Simulation summary

r2SCAN meta-GGA gives an O atom (bonded to 2 Ga and 1 Zn at 1.85 to 1.94 Å) in amorphous oxide with a metal composition of In:Ga:Zn = 1:4:1 (defect-free, quenched sample 2) (remark: such values missed their lab check; a learned potential made the glass) a C_Q(¹⁷O) of 4.22 MHz and an asymmetry parameter of the nuclear quadrupole interaction of 0.50.
r2SCAN ΔSCF on r2SCAN+rVV10 geometries predicts that a surface Ta atom (bonded to H and 5 N; 0.5 Å below the adsorbate-free surface's top heavy atom) beside reacted HBr (split into Br (on Ta) and H (on Ta)) on TaN(100) (cubic, clean, distorted) (coverage 0.65 per nm²) (remark: its lab check passed, but had no case like this; the thin slab distorts; the surface is metastable, as it has a lower form; the slab is probably too thin, so it may be 0.4 eV off; other products may be lower) has a Ta 4f7/2 relative binding energy (substrate line set to zero) of -0.20 eV, a Ta 4f7/2 XPS shift due to initial-state effects, measured from the substrate's own peak of -0.35 eV and a relaxation contribution to the Ta 4f7/2 chemical shift with respect to the substrate peak of 0.15 eV.